Simulation summary

Hf4CN2 [I-4m2], -0.75% uniaxial strain along [110] by DFT-PBE -> mean strain normal to the load axis 0.227 %
MgNi4S6 [#148], -0.5% uniaxial strain along [0001] by DFT (r2SCAN) -> mean strain normal to the load axis 0.155 %
Co3Ge2S2 [#166], +2.4% uniaxial strain along [0001] by DFT-PBEsol -> mean strain normal to the load axis -0.655 %
ordered Sn0.25Ge0.75 [#160], -0.5% uniaxial strain along [11-20] by DFT (r2SCAN) -> mean strain normal to the load axis 0.108 %